First-principles data

| crystal | space group | case | method | calculated smallest direct gap [eV] |
|---|---|---|---|---|
| HfZrO4 | P4/mmm | - | RPBE | 3.448 |
| Pb3SSe2 | C2/m | under biaxial strain of +3.6% in the (001) plane | HSEsol | 0.815 |